When tetragonal RuPtW [P4/nmm] (fixed WPtCu cell) is calculated with HISS+SOC, the computed band gap is 0.0 eV.

When La2PtAgZn4 [Amm2] is calculated with SevenNet-l3i5 (machine-learned potential) (remark: without LO-TO splitting), the highest zone-center phonon is 179 cm-1.

We ran r²SCAN on cubic InPdNiSc [F4̄3m] and found that its density of states within about 0.2 eV of the Fermi level is 0.537 states/eV per atom and its mean Fermi velocity is 5.792 10⁵ m/s.

When tetragonal Ta₂ZrHfGe₂ [I4mm] (under uniaxial strain of +0.5% in the [110] direction) is calculated with r²SCAN, the density of states within about 0.2 eV of the Fermi level is 0.402 states/eV per atom, the energy relative to the unstrained cell is 0.498 meV/atom and the uniaxial stress, positive in tension is 1.613 GPa.

We ran SCAN on cubic GaFe₃N [Pm3̄m] and found that its density of states within about 0.2 eV of the Fermi level is 0.666 states/eV per atom.

When monoclinic Zn₂Rb₂OSeS [Cm] is calculated with PBEsol, the formation energy is -1.1 eV/atom.

When hexagonal Ru₂Re [P6₃/mmc] is calculated with r²SCAN, the density of states within about 0.2 eV of the Fermi level is 0.714 states/eV per atom, the Drude plasma energy (mean over directions) is 7.197 eV, the Drude plasma energy (in the basal plane) is 7.394 eV, the Drude plasma energy (along c) is 6.785 eV, the resistivity times mean free path, ρλ (mean over directions) is 6.287 10⁻¹⁶ Ω m² and the resistivity times mean free path, ρλ (in the basal plane) is 6.033 10⁻¹⁶ Ω m².

When monoclinic ZrTl₂Br₆ [C2/m] is calculated with r²SCAN, the computed smallest direct gap is 2.963 eV.